1. Y$_2$Sc$_2$O in P4/mmm: r²SCAN+rVV10 computed band gap E$_g$ 0.00 eV